Calculated properties

HSE06 run on CuIrRu8Ni6 (C2/m) finished: density of states within about 0.4 eV of the Fermi level = 0.822 states/eV per atom, energy of mixing from CuRu4Ni3 and IrRu4Ni3 in the P2/m structure = 3.698 meV/atom
PBEsol run on PtNiSi (P4/nmm) finished: density of states within about 0.4 eV of the Fermi level = 0.179 states/eV per atom
SG4 run on trigonal CHfNZr (P3m1), substitutional P impurity at the C site (PC) (site 1 of 3), 8.33% P substitution finished: density of states within about 0.4 eV of the Fermi level = 0.259 states/eV per atom
r2SCAN run on tetragonal CoCu2Zr (I4/mmm), neutral B in an interstitial position (B_{i}), 36 atoms/cell finished: density of states within about 0.4 eV of the Fermi level = 0.422 states/eV per atom
mBEEF run on Y3ZrRh4 (P4/mmm), Hf substituting for Y (14-fold site), 1 in 12 finished: density of states within about 0.4 eV of the Fermi level = 0.584 states/eV per atom
AM05 run on monoclinic AlAu2Zn2 (P2/c), substitutional Ge impurity at the Al site (GeAl), on 1 of 6 sublattice sites finished: density of states within about 0.4 eV of the Fermi level = 0.284 states/eV per atom
r2SCAN+D3(BJ) run on SnNb2MoS8 (P3m1), Ta substituting for Nb (site 2 of 2), 1 in 6 finished: density of states within about 0.4 eV of the Fermi level = 0.245 states/eV per atom, spin polarisation near the Fermi level = -36.72 %, largest spin moment on one atom = 0.500 μB
PBEsol run on tetragonal Pt9SbSn2 (P4/mmm) finished: density of states within about 0.4 eV of the Fermi level = 0.480 states/eV per atom
PBEsol run on trigonal Ga4NP2Sb (P3m1), neutral Sb on the N site (SbN), 32 atoms/cell finished: density of states within about 0.4 eV of the Fermi level = 0.131 states/eV per atom
PBEsol run on Sc2IrNi3 (R-3m), Mn substituting for Sc, 1 in 8 finished: density of states within about 0.4 eV of the Fermi level = 0.891 states/eV per atom, spin polarisation near the Fermi level = -6.61 %, net spin moment of the cell = 4.698 μB, largest spin moment on one atom = 3.776 μB
r2SCAN run on tetragonal Pd14ScZn (P4/mmm), neutral Pd monovacancy (VPd) (site 2 of 5), 32 atoms/cell finished: density of states within about 0.4 eV of the Fermi level = 1.010 states/eV per atom
HSE06+D3(BJ) run on triclinic Pt5S4Se3Te3 (P1) finished: density of states within about 0.4 eV of the Fermi level = 0.156 states/eV per atom